Computed values

Calculations on C substituting for O, with H added, near the a-Al2O3/a-InGaZn4O7 interface (1.9 angstroms inside the InGaZn4O7 (amorphous) from interface 1) with HSE06 hybrid DFT (remark: one site in one model; includes a wider rearrangement of the stack; the passivant doesn't stay bonded at the defect; its depth differs with its charge; not checked against measurements) yield a binding energy (positive if bound) relative to a free H atom (charge +2 before and after) of 2.09 eV.